Crystal & Symmetry & System & Functional & Remark & Result \\
\hline
ferroelectric o-phase (Pca21) HfO2 (001) layer between two grounded Mo (110) contacts & - & 8 cation planes thick, bcc Mo strained to fit the film, abrupt single-domain model, polarization counted from cubic fluorite, with 1 O added for each outermost cation at its top interface, polarized away from the top interface, at the interface that the polarization points toward & r2SCAN+rVV10 & not checked against measurements & interlayer spacing between the last cation layer of the film and the first electrode layer 2.59 Å; buckling of the first electrode layer 0.37 Å; areal Bader charge density of the nearer half of the electrode -0.24 e/nm²; average Bader charge per O atom in the film's outermost O layer -1.26 e; largest outward offset of the film's O from its terminal cation layer 0.87 Å \\
bare Co(0001) & - & ordered monolayer of the carboxylic acid C13H10O2 (R-COOH → RCOO* + ½ H2, R = biphenyl-4-yl), 3.81 molecules per nm², 2 per cell & r2SCAN+rVV10 on rev-vdW-DF2 geometries & not checked against measurements; uncertain by about 0.2 μB & change in spin moment of the ferromagnetic slab upon adsorption 0.4 μB per molecule \\
SiH3CH3 adsorbed on Ru/Si-terminated CsCl-type RuSi(110) precovered with 14.4 Si per nm² & - & 0.97 nm² cell & r2SCAN+rVV10//rev-vdW-DF2 & the same calculation in rev-vdW-DF2 missed its lab check on clean surfaces & Ead (negative = bound) -0.30 eV \\
alpha-quartz SiO2 & P3221 & C on O's site next to Mg on Si's site, in its lowest form at each charge & DD-r2SCAN & depends on the cell's size; not checked against measurements & relaxation volume for q = -1, EF at the VBM 4.2 Å³; charge-state -1 relaxation volume, Fermi level pinned to the conduction band edge -16.5 Å³ \\
TiO2:Sc,P (rutile, 1 Sc_Ti + 1 P_Ti in 16 f.u.) & - & lowest arrangement found, stress-free, space group Cm, the ideal rutile cell's axes a ≤ b & DFT-PBEsol & the same calculation in PBEsol on the r2SCAN+rVV10 structure missed its lab check & ε∞,aa 6.83; optical dielectric constant along the b axis 6.83; electronic (ion-clamped) permittivity along c 8.19 \\
post-reaction complex of the ligand exchange Mo(CH3)F5 + Al(CH3)3 → Mo(CH3)2F4 + Al(CH3)2F in the gas phase & - & singlet & PW6B95-D3(BJ)//ωB97X-D3(BJ) & not checked against measurements & H(298 K) − ΣH(free reactants, 298 K) -235.1 kJ/mol \\
the aqueous oxidation of the Si-Si bond of SiH(OH)2-SiH3 (a cluster model of silicon) by H2O2 with F⁻ & - & 3 further explicit waters, etchant at 1 mol/L, its parts already together, multistep oxidation & r2SCAN-D4/SMD//B3LYP-D4 & this method missed its lab check; the change with temperature is unreliable & per-bond log10 TST rate (rate in s⁻¹) for 1 M preassociated etchant at T = 80 °C 4.4 \\
Mo2N (dimolybdenum nitride) & I41/amd, #141 & suspended (001)-oriented film, 1.19 nm in thickness,, 18 atomic layers & PBEsol + non-self-consistent spin-orbit coupling on rescaled r2SCAN geometries & - & N(EF) 0.628 states/(eV atom) \\
Ga_Si near the interface of the SiO2-capped polar faces of GaN & - & 2.5 Å into the amorphous SiO2 from interface 1, the Ga face, (0001), of GaN against SiO2, at a site bonded to 4 O & DFT-HSE06 & one site in one model & total spin magnetisation in charge state -1 0.00 Bohr magnetons; distance from the Ga atom to its nearest bonded neighbor, O, in the -1 charge state 1.783 Å; IAO charge of the Ga atom, charge state -1 1.22 e \\
a-InGaO (In:Ga = 1:5) & - & In atom (bonded to 6 O; 3.70 Å from the defect) at an O vacancy holding one H (charge +1; as H on metal; the missing O was bonded to 1 In and 2 Ga; nearest metals Ga at 1.9 Å, Ga at 2.1 Å, In at 2.2 Å, Ga at 3.6 Å and Ga at 3.6 Å) & LAK on r2SCAN geometries & such values missed their lab check, which had only other elements; a learned potential made the glass & ¹¹⁵In NMR quadrupolar coupling parameter C_Q 234 MHz \\
amorphous HfO2 with a surface OH density of 6.7 nm⁻² & - & surface Hf atom (bonded to 6 O, and to O of the adsorbate; 3.1 Å below the adsorbate-free surface's top heavy atom) beside intact adsorbed SOCl2, coverage 0.84 per nm² & r2SCAN ΔSCF on r2SCAN+rVV10 geometries & its lab check passed, but had no case like this; one small patch, and a learned potential made the glass; at best metastable, as a reacted form is lower; less sure for a transition metal in a compound & binding energy offset of the hafnium 4f7/2 photoemission peak from the substrate's own peak 0.41 eV; initial-state contribution to the substrate-referenced hafnium 4f7/2 binding-energy shift 0.27 eV; core-hole screening contribution to the Hf 4f7/2 BE shift relative to the substrate signal 0.14 eV \\
Re adatom on a free-standing 1H-WSe2 monolayer with a nearest-neighbour Se divacancy in the top layer & - & - & r2SCAN+rVV10 & not checked against measurements; assumes that the spin changes freely; leaving the opening costs more & out-of-plane diffusion barrier across the sheet from the top side, from the landing site 1.62 eV; Eb(bottom→top) through the sheet, referenced to the landing site 1.14 eV \\
β-trisilicon tetranitride & P63/m, #176 & complex of Hf replacing Si and C replacing Si, net spin 0 μB at charge 0 and 1 μB at charge -1 & HISS & - & mass-weighted atomic displacement between the relaxed 0 and -1 charge states 1.58 amu^½ Å; maximum atomic displacement between charge states 0 and -1 0.13 Å \\
gas-phase dissociative electron attachment e⁻ + Fe(acac)3 → Fe(acac)2 + acac⁻ & - & acac: acetylacetonato & r2SCAN-D4//ωB97X-D3(BJ) & not checked against measurements & thermochemical onset at 0 K -0.25 eV \\
a shorted capacitor of wurtzite Zn0.67Mg0.33O (0001) between Ti(0001) electrodes & - & 8 cation planes thick, ordered alloy with zigzag chains of the rarer cation, hcp Ti strained to fit the film, single domain & spin-polarized r2SCAN+rVV10 on geometries relaxed without spin & the same calculation in HSE06 missed its lab check; an electrode reconstructed; an interface reacted; a band edge is near the Fermi level in r2SCAN+rVV10, so carriers may spill into the film & n-type SBH (polarization away from the interface) -0.49 eV; electron barrier Φe at the interface with positive bound polarization charge -0.23 eV; φBp at the interface where P points from the electrode into the film 2.63 eV; hole Schottky barrier height with polarization pointing toward the interface 2.36 eV \\
Σ3 (111)[1-10] symmetric tilt grain boundary of CsCl-structured NiAl with substitutional Zn on Ni sites & - & 7.04 solute atoms per nm² & LAK + Landauer transport & the same calculation in r2SCAN missed its lab check on pure metals' clean boundaries; may not be converged & excess specific resistance relative to the clean boundary 0.269 fΩ m²; Sharvin-corrected specific resistance 0.986 fΩ m²; average electron reflection coefficient 51.5 %; Landauer conductance per unit area 0.5218 ×10¹⁵ S/m² \\